Within GGA-PBE, a (11-20) slab of ordered GaP0.2As0.8 (space group R3m, no. 160) (8.1 Å thick layer) is found to have a computed electronic band gap of 1.1 eV. When GaP0.2As0.8 (alloy, F-43m) is measured, the band gap is 1.67 eV (polycrystal, 1e+17 carriers per cm³, 300 K, direct, electroreflectance).

Within GGA-PBE, the (100) surface of TiSiO4 (space group Cmmm) (12.6 Å film) is found to have an average nearest-neighbor distance ⟨d_NN⟩ of 1.786 angstrom, a film thickness (nucleus to nucleus) of 12.18 angstrom and a shortest interatomic contact of 1.682 angstrom.

A zirconium substitutional on tantalum in TaW3Mo2 (space group Cm, no. 8) (dopant: Zr, 16.7%) was studied in r²SCAN (remark: doubtful: the average over energy may be far from the value at the Fermi level itself, and can even change the other way), where its DOS near E_F (about ±0.4 eV) equals 0.436 states/eV per atom.

Within r²SCAN, a (110) slab of alpha-Ca (7.8 Å thick layer) is found to have a surface energy γ of 0.6 J/m^2.

N substituting for O (site 1 of 4) in ScTaO4 (space group Pc) (6.25% N) was studied in r²SCAN, where its a-axis length equals 5.061 angstrom, its b equals 5.101 angstrom, its length of lattice vector c equals 5.157 angstrom, its avg. dopant–NN distance (4 neighbors) equals 2.210 angstrom and its volume change per atom equals 0.406 %.

Within PET-OMat-S+D3(BJ) (machine-learned potential), Bi2Sb4Se2Te7 (space group C2/m, no. 12) is found to have a G_Hill of 16.40 GPa and a Hill Young's modulus E_H of 42.74 GPa.

A (0001) film of Cu2Al3 (thickness ~10 Å, Sn replacing the outermost Al atoms) was studied in GGA-PBE (remark: doubtful), where its DOS near E_F (about ±0.2 eV) equals 0.211 states/eV per atom.

A (010) slab of GaAl2As3 (space group Imm2, no. 44) (6.1 Å thick layer) was studied in r²SCAN, where its average nearest-neighbor distance ⟨d_NN⟩ equals 2.440 angstrom, its film thickness (nucleus to nucleus) equals 4.470 angstrom and its shortest interatomic contact equals 2.422 angstrom.